Calculated properties

According to r2SCAN, tetragonal Ca2Au3Zn4Al [P-4m2] has an Al quadrupolar coupling magnitude of 3.99 MHz and an Al NQR frequency ν_NQR (highest line) of 1.20 MHz.
According to r2SCAN, tetragonal Pd2CuAl [P4/mmm] has an unscreened Drude plasma energy of 4.94 eV, a smallest principal Drude plasma energy ħω_p of 4.30 eV, a lowest plasmon excitation energy of 15.98 eV, a −Re(ε)/Im(ε) at a wavelength of 633 nm of 0.45, a solar absorptance at zero transmittance of 35 % and a VLT (10 nm film) of 26 %.
According to r2SCAN+rVV10, SrLaPt [Pmmn] has an ε_2 at 3 eV excluding the intraband (Drude) term of 3.5 and an ε_2 at 5 eV excluding the intraband (Drude) term of 5.0.
At the r2SCAN+rVV10 level, monoclinic C13H18N2OS [Cc] shows an effective electron mass at 9° to the ab-plane normal of 7.3 m_0, an electron effective mass along the b axis of 25 m_0 and a m_e* at 9° from a of 38 m_0.
According to r2SCAN, Pd2Au2Zn5 [P-1] has an E_form of -0.3 eV per atom.
At the r2SCAN+U level, Ni5FeO4(BO3)2 [Pmc21] shows an energy above the ground-state hull of 0.0 meV atom⁻¹ and a theoretical density of 5.29 g/cm^3.
At the r2SCAN+rVV10 level, CoBi2 [C2/m] shows a mean atoms-in-molecules (AIM) charge on Co of -0.14 e and a mean atoms-in-molecules (AIM) charge on Bi of 0.07 e.
At the r2SCAN level, monoclinic La2PtSn2 [C2/m] shows a bulk modulus of 74 GPa.
At the r2SCAN level, hexagonal Zr6CuGa2 [P-62m] shows a mean atoms-in-molecules (AIM) charge on Zr of 0.85 e, a mean atoms-in-molecules (AIM) charge on Cu of -1.85 e and a mean atoms-in-molecules (AIM) charge on Ga of -1.64 e.
According to r2SCAN, LiRhTiO4 [Imma] has a hole mass along the b-axis of 1.3 m_0, a hole effective mass along c of 1.9 m_0 and a hole effective mass along a of 3.9 m_0.
At the r2SCAN+rVV10 level, orthorhombic Y4As3Te [Pmmm] shows a shortest Y–As bond length of 2.82 Å and a shortest Y–Te bond length of 2.95 Å.
According to r2SCAN+rVV10, tetragonal SrPdBr4 [I-4m2] has a DOS effective mass m_d* of the conduction band of 1.8 m_0, a N_C (300 K) of 6.1e+19 per cm³, an energy difference between the first and second conduction bands of 4.00 eV, an effective mass of holes of 2.3 m_0, a m*_DOS,h of 7.8 m_0 and a valence-band effective DOS at 300 K of 5.5e+20 per cm³.